At the DFT-r2SCAN level, Cl4Fr2I2Mn (I4/mmm, No. 139) (remark: doubtful: the cell and its end members may not have kept one structure) shows an energy of mixing from Fr2MnCl6 and Fr2MnI6 in the Fm-3m structure of 2.573 meV/atom.
At the DFT (LDA) level, Li2MgSe4Sn (I-4, No. 82) shows a volume of 24.4 Å³ per atom.